First-principles data

| Crystal | Symmetry | Theory | Result | experiment |
|---|---|---|---|---|
| triclinic Ba4Ge2Te5Se3 | P1, no. 1 | r²SCAN+rVV10 shifted to the HSE06 gap | long-wavelength limit of the optical refractive index n_∞ 2.60; high-frequency relative permittivity 6.74; index of refraction n for 589 nm light 2.94; long-wavelength Δn 0.154; Δn(589 nm) 0.416; photon energy at which the direct absorption coefficient reaches 1 μm⁻¹ 1.69 eV | - |
| orthorhombic Rb4Cd2PbGe | Amm2, no. 38 | r²SCAN shifted to the HSE06 gap | long-wavelength limit of the optical refractive index n_∞ 3.30; high-frequency relative permittivity 10.9; index of refraction n for 589 nm light 4.00; long-wavelength Δn 0.642; Δn(589 nm) 2.274; photon energy at which the direct absorption coefficient reaches 1 μm⁻¹ 0.83 eV | - |
| monoclinic K2LiCeCl6 | P21/c, no. 14 | r²SCAN+U shifted to the HSE06 gap | long-wavelength limit of the optical refractive index n_∞ 1.59; high-frequency relative permittivity 2.54; index of refraction n for 589 nm light 1.61; long-wavelength Δn 0.004; Δn(589 nm) 0.004; Abbe coefficient 61 | - |
| monoclinic SrCaMnTiO6 | P21, no. 4 | r²SCAN+U shifted to the HSE06 gap | long-wavelength limit of the optical refractive index n_∞ 2.34; high-frequency relative permittivity 5.49; index of refraction n for 589 nm light 2.48; long-wavelength Δn 0.007; Δn(589 nm) 0.009; Abbe coefficient 12 | - |
| monoclinic Rb2PtI4Cl2 | C2/m, no. 12 | r²SCAN+rVV10 shifted to the HSE06 gap | long-wavelength limit of the optical refractive index n_∞ 2.26; high-frequency relative permittivity 5.11; index of refraction n for 589 nm light 2.74; long-wavelength Δn 0.377; Δn(589 nm) 0.920; photon energy at which the direct absorption coefficient reaches 1 μm⁻¹ 2.03 eV | - |
| orthorhombic CaSc2Te4 | Imma, no. 74 | r²SCAN+rVV10 shifted to the HSE06 gap | long-wavelength limit of the optical refractive index n_∞ 2.96; high-frequency relative permittivity 8.78; index of refraction n for 589 nm light 3.87; long-wavelength Δn 0.076; Δn(589 nm) 0.328; photon energy at which the direct absorption coefficient reaches 1 μm⁻¹ 1.63 eV | - |
| CaP2S6 | C2/c | r²SCAN shifted to the HSE06 gap | long-wavelength limit of the optical refractive index n_∞ 2.32; high-frequency relative permittivity 5.38; index of refraction n for 589 nm light 2.45; long-wavelength Δn 0.094; Δn(589 nm) 0.129; Abbe coefficient 13 | - |
| rhombohedral Tl2HgNpI6 | R3, no. 146 | r²SCAN+rVV10 shifted to the HSE06 gap | long-wavelength limit of the optical refractive index n_∞ 2.22; high-frequency relative permittivity 4.91; index of refraction n for 589 nm light 2.31; long-wavelength Δn 0.076; Δn(589 nm) 0.078; photon energy at which the direct absorption coefficient reaches 1 μm⁻¹ 1.68 eV | - |
| BaPb3Cl8 | I4/mmm | r²SCAN shifted to the HSE06 gap+SOC | long-wavelength limit of the optical refractive index n_∞ 2.02; high-frequency relative permittivity 4.08; index of refraction n for 589 nm light 2.09; long-wavelength Δn 0.001; Δn(589 nm) 0.001; Abbe coefficient 20 | - |
| triclinic La4Cu6MnS10 | P-1, no. 2 | r²SCAN shifted to the HSE06 gap | long-wavelength limit of the optical refractive index n_∞ 2.77; high-frequency relative permittivity 7.68; index of refraction n for 589 nm light 3.03; long-wavelength Δn 0.068; Δn(589 nm) 0.102; photon energy at which the direct absorption coefficient reaches 1 μm⁻¹ 2.74 eV | - |
| monoclinic Ba2YAg5Se6 | C2/m, no. 12 | r²SCAN+rVV10 shifted to the HSE06 gap | long-wavelength limit of the optical refractive index n_∞ 2.66; high-frequency relative permittivity 7.07; index of refraction n for 589 nm light 2.97; long-wavelength Δn 0.100; Δn(589 nm) 0.072; photon energy at which the direct absorption coefficient reaches 1 μm⁻¹ 2.24 eV | - |
| InPS4 | C2/m | r²SCAN+rVV10 shifted to the HSE06 gap | long-wavelength limit of the optical refractive index n_∞ 2.44; high-frequency relative permittivity 5.96; index of refraction n for 589 nm light 2.60; long-wavelength Δn 0.205; Δn(589 nm) 0.259; photon energy at which the direct absorption coefficient reaches 1 μm⁻¹ 2.74 eV | InPS4 (I-4): refractive index 2.3784 (at 577 nm, in the basal plane) |